DFT results

r²SCAN gives P at the (11-23)[1-100] symmetric tilt grain boundary in hcp Ru (one solute atom per 0.83 nm²) (remark: not checked against measurements; the host has moments that may be an artifact) an energy change on moving the solute from a substitutional site in bulk Ru to the free-surface site where cleavage leaves it of -3.32 eV.